DFT-PBEsol run on strontium indium fluoride SrInF6 (space group Fm-3m, no. 225) finished: Poisson's ratio (Hill average) = 0.373
PBEsol+SOC run on intermetallic FeRh2In (space group R-3m, no. 166), -1% (0001) biaxial strain (remark: not the ground state) finished: net magnetic moment = 0.00 μB/atom
DFT-r2SCAN run on AgAl (space group Amm2) finished: lattice constant a = 2.910 Å, lattice constant b = 11.13 Å, lattice constant c = 6.611 Å, density = 6.274 g/cm³, mean distance to the nearest neighbour = 2.645 Å
HSE12s run on ordered In0.75Al0.25As (space group R3m, no. 160) finished: volume = 26.9 Å³/atom
DFT-HSE06 run on iron niobium oxide FeNbO4 (space group Pnc2, no. 30), with the lattice vectors of ScNbO4 finished: lowest optical phonon at the zone centre (negative if imaginary) = 77.21 cm⁻¹
DFT-r2SCAN run on AlB2N3 (space group I-4m2, no. 119), +1% (001) biaxial strain finished: lattice constant a = 2.740 Å, lattice constant c = 11.82 Å, density = 3.391 g/cm³, mean distance to the nearest neighbour = 1.657 Å, shortest distance from B to its first shell of neighbours = 1.622 Å, longest distance from B to its first shell of neighbours = 1.629 Å
DFT-HSE06 run on GeSSe (space group Cc) finished: calculated band gap = 3.15 eV
SevenNet-l3i5+D3(BJ) (machine-learned potential) run on Cs2TeSOF4 (space group Cm, no. 8) (remark: without LO-TO splitting) finished: highest zone-center phonon frequency = 814 cm-1
PET-OMAD-S (machine-learned potential) run on copper cadmium indium sulfide CuCdInS3 (space group Cm, no. 8) finished: volume = 22.0 Å³/atom
DFT (LDA) run on LuScB2O6 (space group R-3, no. 148) (remark: doubtful: it includes the strain energy of another functional's geometry) finished: formation energy = -3.36 eV/atom
r2SCAN+D3(BJ)-ATM run on scandium copper indium oxide ScCu2InO4 (space group P-3m1, no. 164) finished: volume = 13.1 Å³/atom
PET-OMat-S (machine-learned potential) run on intermetallic RuCo2Ag (space group P3m1, no. 156) (remark: without LO-TO splitting) finished: highest zone-center phonon frequency = 276 cm-1